Calculated properties

[r2SCAN+D3(BJ)+SOC] NbRuGe [P-6m2], (11-20) surface, 10.6 Å film: surface energy σ = 2.82 J/m2
[DFT (PBEsol)] Pt5PdZn2 [Pbam]: density of states within about 0.4 eV of the Fermi energy = 0.788 states/eV per atom
[DFT (r2SCAN)] Y5PtAu4 [P4/mmm], (1 1 0) surface plane, d_slab = 10.0 Å: work function = 3.30 eV
[hybrid DFT (HSE06)] CaMgLa2 [P4/mmm], Sr substituting for Ca, 1 in 8: density of states within about 0.4 eV of the Fermi energy = 0.839 states/eV per atom
[r2SCAN+SOC] Ba3ScHf2O9 [P-3m1], Zr substitutional on Hf, 1 in every 4 substituted: density of states within about 0.4 eV of the Fermi energy = 0.615 states/eV per atom
[SOGGA] Mg8Pt2Ni [C2/m], (1 1 0) surface plane, d_slab = 12.8 Å (remark: doubtful: it includes the strain energy of another functional's geometry): surface energy σ = 1.16 J/m2
[r2SCAN+rVV10] monoclinic gallium sesquiselenide, Hg substitutional on Ga (site 2 of 2), 1 in every 20 substituted: total spin magnetic moment of the cell = 0.970 μ_B, maximum local spin moment = 0.256 μ_B
[HSEsol] Zr5Ni4Al [P4/m]: density of states within about 0.4 eV of the Fermi energy = 0.492 states/eV per atom
[MACE-MPA-0+D3(BJ) (machine-learned potential)] TeSe3O8 [Pm]: ΔEf = -0.99 eV per atom
[hybrid DFT (HSE06)] CoAuSn6 [R-3], Fe substitutional on Co, 1 in every 4 substituted: spin polarization near EF = -1.28 %, total spin magnetic moment of the cell = 2.956 μ_B, maximum local spin moment = 3.111 μ_B
[r2SCAN+SOC] TiTaW6 [P4/mmm], Bi substitutional on Ta, 1 in every 4 substituted: density of states within about 0.4 eV of the Fermi energy = 0.557 states/eV per atom
[hybrid DFT (HSE06)] CdHgZn2Te4 [Pm]: computed bandgap = 1.35 eV
[DFT (PBEsol)] Li2BaCd2Ge2 [R-3m], Ga substitutional on Ge, 1 in every 8 substituted: ΔE_sub = 0.50 eV
[DFT (LDA)] ScSe5 [Cmcm], 2D form, 1-layer (remark: doubtful): density of states within about 0.2 eV of the Fermi energy = 0.348 states/eV per atom
[hybrid DFT (HSE06)] In5N2As2Sb [Cm], (010) surface, 6.0 Å film (remark: doubtful: it includes the strain energy of another functional's geometry): surface energy σ = 0.51 J/m2
[DFT (r2SCAN)] ThTlTe2Br [P2_1/m], (1 1 0) surface plane, d_slab = 8.0 Å: average nearest-neighbor distance = 2.925 Å, separation of the film's two opposite outermost atomic planes = 7.479 Å, shortest interatomic distance = 2.751 Å